First-principles data

With r2SCAN, we obtain for an interstitial chlorine atom (Cl_i) in niobium phosphide (NbP) (I4_1md) a binding energy of one added Cl atom of -4.48 eV, a volume that one added Cl atom takes up of 21.5 Å³ and a change of the cell's net moment with one Cl atom added of 0.00 μB.

With r2SCAN, we obtain for an interstitial chlorine atom (Cl_i) in hexagonal gadolinium indate (remark: with the framework broken) a binding energy of one added Cl atom of -3.16 eV.

With r2SCAN, we obtain for an interstitial chlorine atom (Cl_i) in BaAu2Zn3 (C2/m) a binding energy of one added Cl atom of 1.99 eV, a volume that one added Cl atom takes up of 31.0 Å³ and a change of the cell's net moment with one Cl atom added of 0.00 μB.

With r2SCAN, we obtain for an interstitial chlorine atom (Cl_i) in Hf2V2C3 (C2/m) a binding energy of one added Cl atom of -1.99 eV, a volume that one added Cl atom takes up of 14.4 Å³ and a change of the cell's net moment with one Cl atom added of 0.00 μB.

Calculations on an interstitial chlorine atom (Cl_i) in CaLu2O4 (Pnma) with r2SCAN (remark: with one O atom pushed out of its site, with the framework broken) yield a binding energy of one added Cl atom of -2.41 eV.

Calculations on an interstitial chlorine atom (Cl_i) in Ti4C3N (Pm-3m) with r2SCAN (remark: with one C atom pushed out of its site, sensitive to the k-mesh, with the framework broken) yield a binding energy of one added Cl atom of -4.93 eV.

Calculations on an interstitial chlorine atom (Cl_i) in Ta2V2C3 (C2/m) with r2SCAN yield a binding energy of one added Cl atom of -2.47 eV, a volume that one added Cl atom takes up of 16.2 Å³ and a change of the cell's net moment with one Cl atom added of 0.00 μB.

With r2SCAN+rVV10, we obtain for an interstitial chlorine atom (Cl_i) in Ge2AsTe6 (C2/c) (remark: with one Te atom pushed out of its site, with the framework broken) a binding energy of one added Cl atom of 1.01 eV.

Calculations on an interstitial chlorine atom (Cl_i) in Pt2Ga2Al (P-3m1) with r2SCAN (remark: with the framework broken) yield a binding energy of one added Cl atom of -2.14 eV.

Calculations on an interstitial chlorine atom (Cl_i) in Ta4AlC3 MAX phase with r2SCAN yield a binding energy of one added Cl atom of -1.77 eV, a volume that one added Cl atom takes up of 14.8 Å³ and a change of the cell's net moment with one Cl atom added of 0.00 μB.

With r2SCAN, we obtain for an interstitial chlorine atom (Cl_i) in ZrTiN (Pmmn) a binding energy of one added Cl atom of 0.89 eV, a volume that one added Cl atom takes up of 13.2 Å³ and a change of the cell's net moment with one Cl atom added of 0.00 μB.

Calculations on an interstitial chlorine atom (Cl_i) in TiV3C (Pnma) with r2SCAN yield a binding energy of one added Cl atom of 0.10 eV, a volume that one added Cl atom takes up of 15.1 Å³ and a change of the cell's net moment with one Cl atom added of 0.00 μB.

With r2SCAN+rVV10, we obtain for an interstitial chlorine atom (Cl_i) in CsSmSiS4 (P2_12_12_1) (remark: 4f moments left out) a binding energy of one added Cl atom of -0.23 eV, a volume that one added Cl atom takes up of 39.9 Å³ and a change of the cell's net moment with one Cl atom added of 1 μB.

Calculations on an interstitial chlorine atom (Cl_i) in Ta3SiC2 (P6_3/mmc) with r2SCAN (remark: with the framework broken) yield a binding energy of one added Cl atom of -2.28 eV.

With r2SCAN, we obtain for an interstitial chlorine atom (Cl_i) in BiIn2Te3 (Immm) a binding energy of one added Cl atom of 0.03 eV, a volume that one added Cl atom takes up of 49.9 Å³ and a change of the cell's net moment with one Cl atom added of 0.00 μB.

Calculations on an interstitial chlorine atom (Cl_i) in TiTaSi (Fddd) with r2SCAN yield a binding energy of one added Cl atom of -3.17 eV, a volume that one added Cl atom takes up of 17.5 Å³ and a change of the cell's net moment with one Cl atom added of 0.77 μB.

With r2SCAN+rVV10, we obtain for interstitial Cl in MgHg2Cd2Te5 (I-4m2) (remark: may include the filling of a band) a binding energy of one added Cl atom of 0.28 eV.

Calculations on an interstitial chlorine atom (Cl_i) in Ti5Ge4 (Pnma) with r2SCAN yield a binding energy of one added Cl atom of -1.93 eV, a volume that one added Cl atom takes up of 21.3 Å³ and a change of the cell's net moment with one Cl atom added of 0.00 μB.

Calculations on an interstitial chlorine atom (Cl_i) in ScHf6N8 (Fm-3m) with r2SCAN yield a binding energy of one added Cl atom of -4.40 eV, a volume that one added Cl atom takes up of 14.3 Å³ and a change of the cell's net moment with one Cl atom added of 0.00 μB.

With r2SCAN, we obtain for interstitial Cl in Sc5As4Te (Immm) a binding energy of one added Cl atom of -1.84 eV, a volume that one added Cl atom takes up of 30.1 Å³ and a change of the cell's net moment with one Cl atom added of 0.00 μB.

With r2SCAN, we obtain for an interstitial chlorine atom (Cl_i) in CaGd4O7 (P-1) (remark: with the framework broken) a binding energy of one added Cl atom of -1.44 eV.

Calculations on an interstitial chlorine atom (Cl_i) in Co10GaB3 (Fm-3m) with r2SCAN yield a binding energy of one added Cl atom of -1.88 eV, a volume that one added Cl atom takes up of 10.9 Å³ and a change of the cell's net moment with one Cl atom added of 1.11 μB.

Calculations on an interstitial chlorine atom (Cl_i) in Sr2Pd6Ge (C2/m) with r2SCAN yield a binding energy of one added Cl atom of 0.07 eV, a volume that one added Cl atom takes up of 28.4 Å³ and a change of the cell's net moment with one Cl atom added of 0.00 μB.

Calculations on an interstitial chlorine atom (Cl_i) in Zr6In2N (Fm-3m) with r2SCAN yield a binding energy of one added Cl atom of 1.23 eV, a volume that one added Cl atom takes up of 20.6 Å³ and a change of the cell's net moment with one Cl atom added of -7.96 μB.